DFT results

With r2SCAN, we obtain for InSbTe2 in R-3m a net magnetic moment μ of 0.00 Bohr magnetons per atom. Calculations on the silver gold oxide AgAuO2 in No. 12 with HSE06 yield a net magnetic moment μ of 0.00 Bohr magnetons per atom.